Simulation summary

compound	space group	case	theory	mean distance to the closest neighbouring atom [Å]	shortest Ir–neighbor distance in the first coordination shell [Å]	longest center-to-vertex distance in the Ir coordination polyhedron [Å]
LaIr₂Zn₂	I4/mmm, no. 139	+5.4% shear strain between [100] and [001]	DFT (r2SCAN)	2.590	2.475	2.504